Computed values

Crystal  Space group  Case  Functional  Remark  Electron affinity [eV]
HfSnGe₂O₈  Imm2  (100)-oriented surface, 9.8 Å film  LDA  -  6.3
Cs₄RhO₄  C2/m  (010)-oriented surface, 13.2 Å film  AM05  -  2.5
CdMn₂Br₆  -  neutral Br monovacancy (V_Br) in a sheet, 36-atom cell  HSEsol  -  3.3
Ta₂RuNiSi₂  R3m  (11-20)-oriented surface, 10.2 Å film  r2SCAN  -  4.3
ordered CdS₀.₇₅Se₀.₂₅  C2/m  (010)-oriented surface, 3.9 Å film  LDA  -  4.5
La2WN4  Fddd  (010) surface, 5.3 Å film  HISS  -  2.9
Ba₂MgH₆  Fm-3m  (111)-oriented surface, 13.8 Å film  r2SCAN  -  0.8
Sc2CF2  P-3m1  sheet, 2 layers  r²SCAN+D3(BJ)  -  3.7
LaTlI  -  sheet  PBEsol+D3  -  3.5
LaInOSe₂  P4/nmm  (100)-oriented surface, 4.1 Å film  PBEsol+D3(BJ)  -  3.4
PbSn₅Te₆  C2/m  (010)-oriented surface, 20.1 Å film  r2SCAN  -  4.3
SrMg₂F₆  P-31m  (11-20)-oriented surface, 5.2 Å film  PBEsol  -  2.1
GaAl₂P₂Sb  Cm  (010)-oriented surface, 10.0 Å film  optB86b-vdW  -  4.5
GdRuO4  P21/c  (001) surface, 7.2 Å film  PBEsol  not the ground state; doubtful  4.4
BaNiAuP  P4/nmm  (100)-oriented surface, 3.9 Å film  PBEsol  -  4.3
ScInS₃  -  two-dimensional crystal  HSE12  -  3.9